Simulation summary

Crystal; Case; Functional; Remark; Core-level C 1s binding-energy shift (relative to C bonded to H, 2 C and Pt in gaseous Pt(MeCp)Me3, C-C 1.43 Å, C-Pt 2.33 Å, after adding the adsorbate-free surface's work function) [eV]
(2×2)-O_fcc/Ir(111) at θ_O = 0.25; "C atom (in C9H15Pt; bonded to H, 2 C and Pt, and to Ir of the surface) of the adsorbed product of the step Pt(MeCp)Me3 → C9H15Pt* + H* (Pt(MeCp)Me3 dissociates at a C-H bond of the ring's methyl), coverage 0.98 per nm²"; RPBE ΔSCF on r2SCAN+rVV10 geometries; "not checked against measurements; the product may have lower forms"; -0.10